gaseous Zn(allyl)Me⁻, doublet, anion of: (allyl)(methyl)zinc by ωB97X-D3(BJ) (remark: the ion is at best metastable) -> zero-point energy 2.790 eV
gaseous AuMe3⁺, doublet, cation of: trimethylgold by ωB97X-D3(BJ) -> zero-point energy 2.907 eV
gaseous Mg(EtCp)⁺, singlet, cation of: (ethylcyclopentadienyl)magnesium by ωB97X-D3(BJ) -> zero-point energy 3.846 eV
gaseous ZrCp(OH)⁻, quartet, anion of: (cyclopentadienyl)(hydroxo)zirconium by ωB97X-D3(BJ) (remark: a ground state's spin is unsure) -> zero-point energy 2.553 eV
gaseous AsOBr⁺, doublet, cation of: bromooxoarsenic by ωB97X-D3(BJ) -> zero-point energy 0.076 eV
gaseous Nb(NtBu)(NEt2)⁻, doublet, anion of: (tert-butylimido)(diethylamido)niobium by ωB97X-D3(BJ) (remark: a ground state's spin is unsure) -> zero-point energy 7.177 eV
gaseous Se(SiMe3)F⁺, doublet, cation of: fluoro(trimethylsilyl)selenium by ωB97X-D3(BJ) -> zero-point energy 3.114 eV
gaseous Cu(nacnac)(PH3)⁺, doublet, cation of: (N,N'-dimethyl-2,4-pentanediiminato)(phosphine)copper by ωB97X-D3(BJ) -> zero-point energy 6.021 eV